With r2SCAN, we obtain for Cs2AuPO4 (C2/m, monoclinic) (remark: without LO-TO splitting) a maximum zone-center phonon frequency (no LO-TO splitting) of 1120 1/cm.

With r2SCAN+U+rVV10, we obtain for Cu2AlO3 (Pmmn) (remark: without LO-TO splitting) a maximum zone-center phonon frequency (no LO-TO splitting) of 908 1/cm.